MACE-MPA-0 (machine-learned potential) gives cubic Co1 Ni3 Se4 (space group No. 215) (-1% isotropic strain within the (110) plane) an energy relative to the unstrained structure of 0.856 meV atom⁻¹ and an average of the two in-plane principal stresses (tension taken as positive) of -0.751 GPa.

PET-OMat-S (machine-learned potential) predicts that trigonal C1 Ge6 Si5 (space group No. 156) (+0.75% uniaxial deformation along [0001]) has an energy relative to the unstrained structure of 0.552 meV atom⁻¹ and an applied uniaxial stress (σ > 0 for tension) of 1.170 GPa.

DFT-r2SCAN predicts that tetragonal Ga2 Hg2 Sr1 (space group No. 129) (+1% isotropic strain within the (110) plane) has an energy relative to the unstrained structure of 1.387 meV atom⁻¹ and an average of the two in-plane principal stresses (tension taken as positive) of 0.980 GPa.

DFT-PBEsol predicts that monoclinic Au1 P1 Te1 (space group No. 8) (uniaxial strain ∥ [010]: +2.4%, transverse dimensions constant) has an energy relative to the unstrained structure of 6.071 meV atom⁻¹ and an applied uniaxial stress (σ > 0 for tension) of 3.593 GPa.

DFT-r2SCAN predicts that monoclinic C2 Si5 Sn3 (space group No. 8) (uniaxial strain ∥ [010]: +2%, transverse dimensions constant) (remark: doubtful: the k-mesh, or the interpolation on it, may be too coarse) has an energy relative to the unstrained structure of 2.239 meV atom⁻¹ and an applied uniaxial stress (σ > 0 for tension) of 1.419 GPa.

DFT-PBEsol predicts that CuMoO4-III (-2% isotropic strain within the (001) plane) (remark: doubtful) has an energy relative to the unstrained structure of 6.836 meV atom⁻¹ and an average of the two in-plane principal stresses (tension taken as positive) of -4.506 GPa.

PET-MAD-S 1.6+D3(BJ) (machine-learned potential) predicts that C6F4I2 (space group P21/c) (+1% biaxial strain in the (001) plane) has an energy relative to the unstrained structure of 0.136 meV atom⁻¹ and an average of the two in-plane principal stresses (tension taken as positive) of 0.098 GPa.

PET-OMat-S (machine-learned potential) gives ZrAl3-type Pd3In (+1% uniaxial deformation along [001]) an energy relative to the unstrained structure of 0.314 meV atom⁻¹ and an applied uniaxial stress (σ > 0 for tension) of 0.638 GPa.

EAM (force field) gives tetragonal Mo5 Ti3 (space group No. 123) (+2.4% isotropic strain within the (110) plane) an energy relative to the unstrained structure of 18.06 meV atom⁻¹ and an average of the two in-plane principal stresses (tension taken as positive) of 7.074 GPa.

DFT-PBEsol gives rhombohedral As1 Ga2 In2 Sb3 (space group No. 166) (uniaxial strain ∥ [0001]: -2.25%, transverse dimensions constant) an energy relative to the unstrained structure of 3.039 meV atom⁻¹ and an applied uniaxial stress (σ > 0 for tension) of -1.849 GPa.

MEAM (force field) gives Fe7Pd9 (space group I4/mmm) (-0.5% biaxial strain in the (110) plane) (remark: not the ground state; doubtful: it relaxed to a cell whose proportions differ from the given one's by over 8%) an energy relative to the unstrained structure of 0.539 meV atom⁻¹ and an average of the two in-plane principal stresses (tension taken as positive) of -1.254 GPa.

DFT-PBEsol gives trigonal Ge5 Si1 Sn6 (space group No. 156) (-2.4% isotropic strain within the (0001) plane) (remark: doubtful) an energy relative to the unstrained structure of 10.47 meV atom⁻¹.